r2SCAN0+SOC run on RbK3Zn2Se4 (Cm) finished: energy of mixing from K2ZnSe2 and Rb2ZnSe2 in the Ibam structure = 3.033 meV/atom